Simulation summary

* alpha-molybdenum ditelluride, silicon dopant on a tellurium site (Si_Te), dopant-favourable growth limit, (Δμ_Si, Δμ_Te) = (-0.59, -0.3) eV with respect to the elements: r²SCAN+rVV10 with HSE06 band edges (remark: a lower state may be missing; the defect may not keep this charge in a larger cell; not checked against measurements) ΔEf(q = -2) with the Fermi energy at the VBM 4.39 eV
* ScAl7N8 in Cm, interstitial Mo, an ordered alloy, in the growth that favours it most, with chemical potentials relative to the elements of 0 eV for Mo: r²SCAN with HSE06 band edges (remark: a lower state may be missing; an unsure finite-size correction; not checked against measurements) ΔEf(q = +6) with the Fermi energy at the VBM -2.22 eV, ΔEf(q = +5) with the Fermi energy at the VBM -2.23 eV, ΔEf(q = +4) with the Fermi energy at the VBM -1.30 eV, ΔEf(q = +3) with the Fermi energy at the VBM -0.33 eV, ΔEf(q = +2) with the Fermi energy at the VBM 1.68 eV, energy of defect formation with the Fermi level at the gap centre 7.03 eV
* zinc-blende silicon carbide, sodium dopant on a silicon site (Na_Si), dopant-favourable growth limit, (Δμ_Na, Δμ_Si) = (0, -0.59) eV with respect to the elements: r²SCAN with HSE06 band edges (remark: not converged with the cell's size; not checked against measurements) ΔEf(q = 0) with the Fermi energy at the VBM 6.39 eV, ΔEf(q = -1) with the Fermi energy at the VBM 8.20 eV, ΔEf(q = -2) with the Fermi energy at the VBM 10.39 eV, energy of defect formation with the Fermi level at the gap centre 6.39 eV
* C (carbon) in Fd-3m, gold in an interstitial position (Au_i), at the chemical-potential limit giving the lowest formation energy, Δμ(Au) = 0 eV (elemental reference): r²SCAN with HSE06 band edges (remark: a lower state may be missing; not converged with the cell's size; an unsure finite-size correction; the guest may have taken a host atom's site; not checked against measurements) ΔEf(q = +2) with the Fermi energy at the VBM 20.49 eV
* bixbyite indium oxide in Ia-3, boron in an interstitial position (B_i), at the chemical-potential limit giving the lowest formation energy, Δμ(B) = -2.19 eV (elemental reference): r²SCAN with HSE06 band edges (remark: a lower state may be missing; an unsure finite-size correction; not checked against measurements) ΔEf(q = +3) with the Fermi energy at the VBM -6.06 eV, energy of defect formation with the Fermi level at the gap centre -2.15 eV
* HfZrO4 (HZO) in P-1, tungsten dopant on a hafnium site (W_Hf), ordered alloy, chemical potentials referenced to the elemental phases: hybrid DFT (HSE06) (remark: a hybrid suits this metal reservoir poorly; not checked against measurements) ΔEf(q = -2) with the Fermi energy at the VBM 16.79 eV
* cassiterite (tin dioxide), tantalum in an interstitial position (Ta_i), at the chemical-potential limit giving the lowest formation energy, Δμ(Ta) = -3.92 eV (elemental reference): r²SCAN with HSE06 band edges (remark: a lower state may be missing; an unsure finite-size correction; not checked against measurements) ΔEf(q = +5) with the Fermi energy at the VBM -7.23 eV, ΔEf(q = +4) with the Fermi energy at the VBM -4.85 eV, ΔEf(q = +3) with the Fermi energy at the VBM -2.91 eV, energy of defect formation with the Fermi level at the gap centre -0.10 eV
* rhombohedral lithium niobate in R3c, tin dopant on a lithium site (Sn_Li), dopant-favourable growth limit, (Δμ_Sn, Δμ_Li) = (0, -2.35) eV with respect to the elements: r²SCAN with HSE06 band edges (remark: not checked against measurements) ΔEf(q = +3) with the Fermi energy at the VBM -9.82 eV, ΔEf(q = +1) with the Fermi energy at the VBM -1.43 eV, energy of defect formation with the Fermi level at the gap centre -2.28 eV
* GeSi3 in P-4m2, Be on Ge's site, an ordered alloy, in the growth that favours it most, with chemical potentials relative to the elements of 0 eV for Be and 0 eV for Ge: r²SCAN with HSE06 band edges (remark: not checked against measurements) ΔEf(q = -2) with the Fermi energy at the VBM 2.80 eV, energy of defect formation with the Fermi level at the gap centre 1.88 eV
* zinc-blende GaSb in F-43m, C on Ga's site, in the growth that favours it most, with chemical potentials relative to the elements of 0 eV for C and -0.42 eV for Ga: r²SCAN+rVV10 with HSE06 band edges (remark: an unsure finite-size correction; a lower state may be missing; not checked against measurements) ΔEf(q = 0) with the Fermi energy at the VBM 4.11 eV, energy of defect formation with the Fermi level at the gap centre 4.11 eV
* hexagonal indium nitride, phosphorus in an interstitial position (P_i), at Δμ(P) = -1.29 eV vs. the element: r²SCAN with HSE06 band edges + a hydrogenic model with r²SCAN's band mass (remark: an unsure finite-size correction; a lower state may be missing; not checked against measurements) ΔEf(q = +4) with the Fermi energy at the VBM -0.10 eV, ΔEf(q = +3) with the Fermi energy at the VBM 0.49 eV, ΔEf(q = +2) with the Fermi energy at the VBM 1.12 eV, ΔEf(q = +1) with the Fermi energy at the VBM 1.77 eV, ΔEf(q = 0) with the Fermi energy at the VBM 2.45 eV
* Al3N4Y in Cm, boron dopant on a nitrogen site (B_N), ordered alloy, 2a site coordinated by 2 Al and 2 Y at an average distance of 1.99 Å, chemical potentials set to those of the pure elements: hybrid DFT (HSE06) (remark: an unsure finite-size correction; not checked against measurements) ΔEf(q = +5) with the Fermi energy at the VBM -2.94 eV
* rhombohedral antimony telluride in R-3m, nitrogen dopant on a tellurium site (N_Te), Wyckoff 6c, CN = 3 (Sb), d_avg = 3.00 Å, growth conditions minimizing the formation energy, with μ_N − μ_N(element) = -1.03 eV and μ_Te − μ_Te(element) = -0.22 eV: r²SCAN+rVV10 with HSE06 band edges + a hydrogenic model with r²SCAN's band mass (remark: an unsure finite-size correction; not checked against measurements) ΔEf(q = 0) with the Fermi energy at the VBM 3.01 eV
* ZrO2 in P42/nmc, interstitial Ta, in the growth that favours it most, with chemical potentials relative to the elements of 0 eV for Ta: r²SCAN with HSE06 band edges (remark: a lower state may be missing; not checked against measurements) ΔEf(q = +3) with the Fermi energy at the VBM -7.48 eV, ΔEf(q = +2) with the Fermi energy at the VBM -3.87 eV, ΔEf(q = +1) with the Fermi energy at the VBM -0.26 eV
* zinc-blende cadmium sulfide, magnesium in an interstitial position (Mg_i), at the chemical-potential limit giving the lowest formation energy, Δμ(Mg) = -1.74 eV (elemental reference): r²SCAN with HSE06 band edges + a hydrogenic model with r²SCAN's band mass (remark: a lower state may be missing; not checked against measurements) ΔEf(q = +1) with the Fermi energy at the VBM 0.13 eV, ΔEf(q = 0) with the Fermi energy at the VBM 2.21 eV
* zinc-blende GeSi in F-43m, cerium dopant on a silicon site (Ce_Si), Δμ_Ce = 0 eV, Δμ_Si = 0 eV, relative to the elemental phases: r²SCAN with HSE06 band edges (remark: not converged with the cell's size; not checked against measurements) ΔEf(q = +2) with the Fermi energy at the VBM 2.02 eV, ΔEf(q = +1) with the Fermi energy at the VBM 1.44 eV, ΔEf(q = 0) with the Fermi energy at the VBM 2.06 eV, ΔEf(q = -1) with the Fermi energy at the VBM 2.54 eV, ΔEf(q = -2) with the Fermi energy at the VBM 3.99 eV, energy of defect formation with the Fermi level at the gap centre 1.98 eV